Simulation summary

When the reaction HfCp(NMe2)3 → C11H22HfN3* + H* (by C-H scission; HfCp(NMe2)3 = (cyclopentadienyl)tris(dimethylamido)hafnium) at a full inhibitor layer of benzaldehyde (bound by benzaldehyde → C7H5O* + ½ H2; 2.0 per nm²), less one molecule per cell, on clean W(110) (1.48 nm² periodic slab, gas held at 10 Pa) is calculated with transition-state theory on optB88-vdW//r2SCAN+rVV10 (remark: not checked against measurements; an unconfirmed saddle; with estimated vibrations), the log10 of the net rate per site in s⁻¹, ignoring competing reactions (150 °C) is 4.1, the log10 of the net rate per site in s⁻¹, ignoring competing reactions (250 °C) is 4.1 and the log10 of the net rate per site in s⁻¹, ignoring competing reactions (350 °C) is 4.0.
We ran transition-state theory on rev-vdW-DF2//r2SCAN+rVV10 on the reaction aniline → NHPh* + H* (by N-H scission) on bare amorphous Al2O3 (1.11 nm² cell, gas at 10 Pa) (remark: this method missed its lab check on sticking probabilities; one patch of a glass that a learned potential made; the product can fall back, so it assumes a further step that takes 1 s) and found that its log10 of the net rate per site in s⁻¹, ignoring competing reactions (150 °C) is 0.2, its log10 of the net rate per site in s⁻¹, ignoring competing reactions (250 °C) is 0.1, its log10 of the net rate per site in s⁻¹, ignoring competing reactions (350 °C) is -1.4 and its log10 of the net rate per site in s⁻¹, ignoring competing reactions (450 °C) is -3.0.
When the reaction Mo(cht)(CO)3 → Mo(cht)(CO)2* + CO (Mo(cht)(CO)3 = tricarbonyl(cycloheptatriene)molybdenum) on β-Si$_{3}$N$_{4}$(0001) surface with OH and NH densities of 6.0 and 6.0 nm⁻², respectively (1.50 nm² periodic slab, gas held at 10 Pa) is calculated with transition-state theory on rev-vdW-DF2//r2SCAN+rVV10 (remark: this method missed its lab check on sticking probabilities; a higher saddle may lie on the way; the slab has a lower form), the log10 of the net rate per site in s⁻¹, ignoring competing reactions (150 °C) is -12.8, the log10 of the net rate per site in s⁻¹, ignoring competing reactions (250 °C) is -10.7, the log10 of the net rate per site in s⁻¹, ignoring competing reactions (350 °C) is -9.2 and the log10 of the net rate per site in s⁻¹, ignoring competing reactions (450 °C) is -8.1.
When the reaction [C5H13O2Si]* + Mo(CO)6 → [C5H13O2Si]Mo(CO)5* + CO at a full inhibitor layer of trimethoxy(propyl)silane (bound by Si(nPr)(OMe)3 + H* → SiC5H13O2* + CH4O; 2.8 per nm²), less one molecule per cell, on amorphous SiO2 with 4.1 OH per nm² (1.45 nm² cell, gas at 10 Pa) is calculated with transition-state theory on HSE06-D3(BJ)//r2SCAN+rVV10 (remark: not checked against measurements; one patch of a glass that a learned potential made; the slab has a lower form; with estimated vibrations), the log10 of the net rate per site in s⁻¹, ignoring competing reactions (150 °C) is -12.9, the log10 of the net rate per site in s⁻¹, ignoring competing reactions (250 °C) is -10.6 and the log10 of the net rate per site in s⁻¹, ignoring competing reactions (350 °C) is -9.0.
We ran transition-state theory on rev-vdW-DF2//r2SCAN+rVV10 on the reaction [C4H9S]* + SiH3(NiPr2) → NiPr2* + [C4H9S]SiH3 (SiH3(NiPr2) = (diisopropylamino)silane) at a full inhibitor layer of butanethiol (bound by BuSH → C4H9S* + ½ H2; 5.9 per nm²) on clean Mo(110) (1.54 nm² periodic slab, gas held at 10 Pa) (remark: not checked against measurements; from a constrained structure, not a true saddle; the final products' energy is unknown; with estimated vibrations) and found that its log10 of the net rate per site in s⁻¹, ignoring competing reactions (150 °C) is -87.0, its log10 of the net rate per site in s⁻¹, ignoring competing reactions (250 °C) is -70.7 and its log10 of the net rate per site in s⁻¹, ignoring competing reactions (350 °C) is -59.6.
When the reaction BuNH2 → C4H10N* + H* (by N-H scission; BuNH2 = butylamine) on a-HfO$_{2}$ with a surface OH coverage of 6.7 per nm² (1.19 nm² periodic slab, gas held at 10 Pa) is calculated with transition-state theory on r2SCAN+rVV10 (remark: this method missed its lab check on sticking probabilities; a lower path may exist; one patch of a glass that a learned potential made; the product can fall back, so it assumes a further step that takes 1 s; with estimated vibrations), the log10 of the net rate per site in s⁻¹, ignoring competing reactions (150 °C) is -12.2, the log10 of the net rate per site in s⁻¹, ignoring competing reactions (250 °C) is -10.6, the log10 of the net rate per site in s⁻¹, ignoring competing reactions (350 °C) is -11.1 and the log10 of the net rate per site in s⁻¹, ignoring competing reactions (450 °C) is -11.6.
When the reaction Ru(tmm)(CO)3 → Ru(tmm)(CO)2* + CO* (Ru(tmm)(CO)3 = tricarbonyl(trimethylenemethane)ruthenium) at a full inhibitor layer of butylamine (bound by BuNH2 → C4H10N* + ½ H2; 6.1 per nm²), less one molecule per cell, on clean Cu(111) (1.48 nm² periodic slab, gas held at 10 Pa) is calculated with transition-state theory on rev-vdW-DF2//r2SCAN+rVV10 (remark: not checked against measurements; an unconfirmed saddle; the product can fall back, so it assumes a further step that takes 1 s; with estimated vibrations), the log10 of the net rate per site in s⁻¹, ignoring competing reactions (150 °C) is -44.3, the log10 of the net rate per site in s⁻¹, ignoring competing reactions (250 °C) is -38.4 and the log10 of the net rate per site in s⁻¹, ignoring competing reactions (350 °C) is -34.3.
We ran transition-state theory on rev-vdW-DF2//r2SCAN+rVV10 on the reaction C2H3O2* + H2O → AcOH + OH* at a full inhibitor layer of acetic acid (bound by AcOH → C2H3O2* + ½ H2; 5.6 per nm²) on pristine (100) surface of TiN (1.78 nm² periodic slab, gas held at 10 Pa) (remark: r2SCAN+rVV10 missed its lab check on layers' densities and losses; a higher saddle may lie on the way; the saddle may be that of another motion; the top comes before the co-reactant splits) and found that its log10 of the net rate per site in s⁻¹, ignoring competing reactions (150 °C) is -10.4, its log10 of the net rate per site in s⁻¹, ignoring competing reactions (250 °C) is -7.3, its log10 of the net rate per site in s⁻¹, ignoring competing reactions (350 °C) is -5.3 and its log10 of the net rate per site in s⁻¹, ignoring competing reactions (450 °C) is -4.1.
When the reaction HfCpCl3 → Hf(C5H5)Cl2* + Cl* (HfCpCl3 = trichloro(cyclopentadienyl)hafnium) at a full inhibitor layer of acetylacetone (enol) (bound by Hacac → C5H7O2* + ½ H2; 2.5 per nm²) on clean Ru(0001) (1.57 nm² periodic slab, gas held at 10 Pa) is calculated with transition-state theory on rev-vdW-DF2//r2SCAN+rVV10 (remark: not checked against measurements; from a constrained structure, not a true saddle; the inhibitors move aside, over an unknown barrier; the product can fall back, so it assumes a further step that takes 1 s; the top may be a constrained point on the way into the layer; with estimated vibrations), the log10 of the net rate per site in s⁻¹, ignoring competing reactions (150 °C) is -13.9, the log10 of the net rate per site in s⁻¹, ignoring competing reactions (250 °C) is -14.0 and the log10 of the net rate per site in s⁻¹, ignoring competing reactions (350 °C) is -14.1.